RbMnP [P4/nmm], neutral interstitial H atom, 24-atom cell, from the pure elements
functional: HSE06 hybrid DFT
remark: doubtful: it includes the strain energy of another functional's geometry
defect formation energy: 0.00 eV

Ca₃YNi₈ [Cm], neutral Y-on-Ca antisite defect (next to 3 Ca, 12 Ni and 1 Y), 36-atom cell, from the pure elements
functional: HSE06 hybrid DFT
remark: doubtful: it includes the strain energy of another functional's geometry
defect formation energy: -0.82 eV

Sc₃Cu₄Si₄ [C2/m], neutral Si vacancy (3-fold site), 33-atom cell, from the pure elements
functional: HSE06 hybrid DFT
remark: doubtful: it includes the strain energy of another functional's geometry
defect formation energy: 2.96 eV

GaB₂NAs₂ [P3m1], neutral B vacancy (next to 1 N), 54-atom cell, from the pure elements
functional: r²SCAN+D3(BJ)+SOC
remark: doubtful: it includes the strain energy of another functional's geometry
defect formation energy: 2.39 eV

ZrSnS₃Se [Imm2], neutral S-on-Se antisite defect, 24-atom cell, from the pure elements
functional: HSE06 hybrid DFT
remark: doubtful: it includes the strain energy of another functional's geometry
defect formation energy: -0.19 eV

Ti₂WNi [P4/mmm], neutral W vacancy, 32-atom cell, from the pure elements
functional: DFT (PBEsol)
defect formation energy: 2.02 eV

Ag4CuIn [P3m1], neutral Ag vacancy (site 4 of 4), 24-atom cell, from the pure elements
functional: r2SCAN meta-GGA
defect formation energy: 0.88 eV

NbWS₃Se [Pm], neutral W vacancy, 36-atom cell, from the pure elements
functional: optB88-vdW
remark: doubtful: it includes the strain energy of another functional's geometry
defect formation energy: 4.98 eV

Ni₆CuGe [P-6m2], neutral Ni vacancy (site 1 of 2), 24-atom cell, from the pure elements
functional: PET-OMat-S (machine-learned potential)
defect formation energy: 1.16 eV

Fe2Pt3Ni3 [I4122], neutral Fe vacancy, 32-atom cell, from the pure elements
functional: r2SCAN meta-GGA
defect formation energy: 1.52 eV

Ti₃Cu₄Si₂ [P-62m], neutral Ti-on-Cu antisite defect (12-fold site), 27-atom cell, from the pure elements
functional: HSE06 hybrid DFT
remark: doubtful: it includes the strain energy of another functional's geometry
defect formation energy: 0.65 eV

Zr₄AuSnC₂ [P-6m2], neutral Zr vacancy (site 2 of 2), 32-atom cell, from the pure elements
functional: r²SCAN+SOC
defect formation energy: 4.46 eV